Calculated properties

At the MS-B86bl level, AuCu4In2Sn in Pmm2, orthorhombic (remark: doubtful: it includes the strain energy of another functional's geometry) shows an E_form of 0.04 eV per atom.
Measurements on ZrS2 (hexagonal, P-3m1) find a formation enthalpy of -577.4 kJ/mol (298 K). At the PET-OMAD-S (machine-learned potential) level, ZrS2 in P21/c shows an E_form of -1.57 eV per atom.
According to mBEEF, SrPt2Hg3 in P6/mmm, hexagonal has an E_form of -0.35 eV per atom.
According to RPA@r2SCAN, Mo3Pt in P2/m, monoclinic has an E_form of -0.03 eV per atom.
At the MACE-MPA-0 (machine-learned potential) level, KCu3O2 in P2, monoclinic shows an E_form of -0.71 eV per atom.
At the PET-MAD-S 1.6 (machine-learned potential) level, Zr2TiAg in P42/mmc, tetragonal shows an E_form of 0.04 eV per atom.
At the mBEEF level, β-Y2Si2O7 shows an E_form of -3.59 eV per atom.
According to r2SCAN+rVV10, Sr2LaBiO6 in R-3, rhombohedral has an E_form of -2.64 eV per atom.
According to PET-OMAD-S (machine-learned potential), SrInCuS3 in Cmcm, orthorhombic has an E_form of -1.02 eV per atom.
At the DFT (PBEsol) level, Ni4SeTe3 in R3m, rhombohedral shows an E_form of -0.08 eV per atom.
According to hybrid DFT (HSE06), Ga3Al2N2As3 in R3m has an E_form of -0.23 eV per atom.
According to DFT (LDA), NaAgZnSiTe4 in I-4, tetragonal has an E_form of -0.27 eV per atom.
At the DFT (PBEsol) level, Pd3PtS4 in Fmmm, orthorhombic shows an E_form of -0.42 eV per atom.
According to BEEF-vdW, MoCuAl in Imma, orthorhombic has an E_form of -0.16 eV per atom.
At the hybrid DFT (HSE06) level, Ti3TaSn2 in P-3m1, trigonal shows an E_form of -0.33 eV per atom.
At the DFT (r2SCAN) level, LiBaSb in P-6m2, hexagonal shows an E_form of -1.09 eV per atom.
According to MACE-MPA-0 (machine-learned potential), Nb2Fe in P-3m1, trigonal has an E_form of 0.01 eV per atom.
According to r2SCAN+SOC, GaBPSb in I212121, orthorhombic has an E_form of -0.03 eV per atom.
At the r2SCAN-L level, HfV2Al2In2 in Imm2 shows an E_form of -0.07 eV per atom.
At the DFT (PBEsol) level, TaCo2 in Cmmm, orthorhombic shows an E_form of -0.27 eV per atom.
According to hybrid DFT (HSE06), La2Rh3Ge in R-3m, rhombohedral has an E_form of -1.01 eV per atom.
At the DFT (LDA) level, YBiO4 in C2/c, monoclinic (remark: doubtful: it includes the strain energy of another functional's geometry) shows an E_form of -2.21 eV per atom.
According to WC, Ag2CuTaTe4 in P-42m, tetragonal (remark: doubtful: it includes the strain energy of another functional's geometry) has an E_form of -0.18 eV per atom.
At the SCAN level, Nb3Mo3Al2 in R32 shows an E_form of -0.24 eV per atom.